Calculated properties

1. Mo [Im-3m], kink in a ledge lying along [1-11] on the (110) surface plane, unreconstructed, from the vicinal (17 14 -5) and (15 10 -3) surfaces with kinks 11.7 and 9.9 Å apart and terraces 9.1 and 8.7 Å wide, mean of its two sorts of kink: LDA on rescaled PBEsol geometries (remark: the same calculation in r2SCAN+rVV10 missed its lab check) kink formation energy 314 meV, mean distance between thermal kinks (estimated at 25 °C for independent kinks) 27000 nm, mean distance between thermal kinks (estimated at 200 °C for independent kinks) 300 nm, mean distance between thermal kinks (estimated at 400 °C for independent kinks) 31 nm